{"compound": "amorphous Al2O3 film on a β-Ga2O3(-201) substrate", "system": "O vacancy (charge +2; 2.6 Å into the amorphous Al2O3 from the interface; nearest its centre are Al at 1.7 Å, O at 1.8 Å and O at 2.0 Å) in a stack", "method": "PBEsol on HSE06 geometries", "remark": "atoms' shifts narrowly missed their lab check; one small model of the interface; the glass has partly ordered; includes a wider rearrangement of the stack", "initial-state Al 2p binding-energy shift caused by the defect (one atom 3.4 Å from the defect's centre) [eV]": 0.44, "initial-state O 1s binding-energy shift caused by the defect (one atom 3.4 Å from the defect's centre) [eV]": 0.73, "initial-state O 1s binding-energy shift caused by the defect (one atom 3.5 Å from the defect's centre, the lower in value of 2 sorts there) [eV]": 0.45, "initial-state O 1s binding-energy shift caused by the defect (one atom 3.5 Å from the defect's centre, the higher in value of 2 sorts there) [eV]": 0.74, "initial-state Al 2p binding-energy shift caused by the defect (one atom 3.6 Å from the defect's centre) [eV]": 0.63}